{"compound": "wurtzite-derived Mg2PN3", "system": "substitutional Cr on the P site", "method": "r²SCAN, against HSE06's band edges", "donor CTL below the CB minimum [eV]": 4.06, "acceptor level above the VBM [eV]": 2.44, "depth of the defect's deepest level from the nearer band edge [eV]": 2.44}
{"compound": "Ca4ZrN4", "space_group": "P-1, No. 2", "system": "substitutional Y on the Ca site", "method": "a hydrogen-like model (on r²SCAN's band mass)", "remark": "a hydrogen-like estimate", "donor CTL below the CB minimum [eV]": 0.03, "depth of the defect's deepest level from the nearer band edge [eV]": 0.03}
{"compound": "tetragonal LaVO4", "space_group": "I4_1/amd, No. 141", "system": "substitutional Co on the vanadium site", "method": "r²SCAN, against HSE06's band edges", "donor CTL below the CB minimum [eV]": 3.33, "defect-related photoluminescence (PL) peak energy [eV]": 1.45, "defect capture barrier E_b (classical) [eV]": 0.45}
{"compound": "BiSb7Te12", "space_group": "C2/m, No. 12", "system": "Co in an interstitial position", "method": "r²SCAN+rVV10, against HSE06's band edges", "donor CTL below the CB minimum [eV]": 0.18, "acceptor level above the VBM [eV]": 0.31, "depth of the defect's deepest level from the nearer band edge [eV]": 0.18}
{"compound": "AgMg2InSe4", "space_group": "Cm, No. 8", "system": "Cu in an interstitial position", "method": "a hydrogen-like model (on r²SCAN+rVV10's band mass)", "remark": "a hydrogen-like estimate", "donor CTL below the CB minimum [eV]": 0.03, "depth of the defect's deepest level from the nearer band edge [eV]": 0.03}
{"compound": "rock-salt CaO", "space_group": "Fm-3m", "system": "interstitial H", "method": "r²SCAN, against HSE06's band edges", "donor CTL below the CB minimum [eV]": 1.68, "acceptor level above the VBM [eV]": 3.63, "depth of the defect's deepest level from the nearer band edge [eV]": 1.68, "H⁺ interstitial formation energy at the top of the valence band (chemical potential from H2 gas) [eV]": -0.99}
{"compound": "MgZnS2", "space_group": "P-4m2, No. 115", "system": "Au in an interstitial position", "method": "r²SCAN, against HSE06's band edges", "donor CTL below the CB minimum [eV]": 1.05, "acceptor level above the VBM [eV]": 2.87, "depth of the defect's deepest level from the nearer band edge [eV]": 1.05}
{"compound": "Ag3Cu3P2S8", "space_group": "P1", "system": "interstitial N", "method": "r²SCAN, against HSE06's band edges", "donor CTL below the CB minimum [eV]": 1.87, "acceptor level above the VBM [eV]": 1.10, "depth of the defect's deepest level from the nearer band edge [eV]": 1.10}